compound  theory  remark  W_sep [J/m²]
LaH2(110)/CdTe(110)  r2SCAN+rVV10  this method failed a lab check: work of separation  1.10